Calculated properties

SrMn2BiO6 (I4mm), -1.2% uniaxial strain along [100]; MACE-MPA-0 (machine-learned potential); energy difference ΔE with respect to the unstrained lattice: 1.040 meV atom⁻¹; stress along the uniaxial loading direction (positive for tension): -2.301 GPa